Simulation summary

chlorinated m-HfO2(-111) with 9.2 Cl/nm², reaction Hf(CH3)3* + Cl* → Hf vacancy + HfCl(CH3)3(g) at a top Hf atom (originally bonded to 4 O and 3 Cl), periodic surface cell, 1.31 nm² in area by HSE06-D3(BJ)//r2SCAN+rVV10 (remark: not checked against measurements; includes the strain of a crowded layer; may include a rearrangement of the surface) → energy to desorb the etch product 1.79 eV
F/NH-terminated β-Si3N4(0001) (6.0 F/nm², 6.0 NH/nm²), ligand transfer F* + HCl → Cl* + HF, which hands Cl to a top Si atom (originally bonded to 3 N and 1 F), periodic surface cell, 1.50 nm² in area by transition-state theory on ωB97M-V//r2SCAN+rVV10 with a CCSD(T) cluster correction (remark: r2SCAN+rVV10 missed its lab check on barriers) → log10 of the reaction rate per free site (s⁻¹) from the gas at 1 Torr and 150 °C -23.6, log10 of the reaction rate per free site (s⁻¹) from the gas at 1 Torr and 250 °C -18.6, log10 of the reaction rate per free site (s⁻¹) from the gas at 1 Torr and 350 °C -15.2, log10 of the rate constant (s⁻¹) from the adsorbed state at 150 °C -17.0, log10 of the rate constant (s⁻¹) from the adsorbed state at 250 °C -11.6, log10 of the rate constant (s⁻¹) from the adsorbed state at 350 °C -7.9
alpha-Al2O3, Hf-for-Al substitution, charge 0, spin 1/2, about C3 symmetry, nucleus: O with 3 Al at 1.84 to 2.00 Å and 1 Hf at 2.17 Å, 2.17 Å from the atom with the most spin, mean of 3 alike by HSE → atomic p spin population ρ_p (PAW sphere) 0.007 electrons
tetragonal TiGeSb [P4/nmm], DFT-r2SCAN optimised crystal structure by HSE → G/A (ballistic) across (001) 0.242 ×10¹⁵ S/m², G/A (ballistic) across (100) 0.567 ×10¹⁵ S/m², G/A (ballistic) across (110) 0.484 ×10¹⁵ S/m², G/A (ballistic) across (101) 0.522 ×10¹⁵ S/m², G/A (ballistic) across (111) 0.474 ×10¹⁵ S/m²